DFT results

crystal; symmetry; functional; resistivity–mean free path product along the worst axis [×10⁻¹⁶ Ω m²]
WRh4Pt4; #1; r²SCAN; 13.6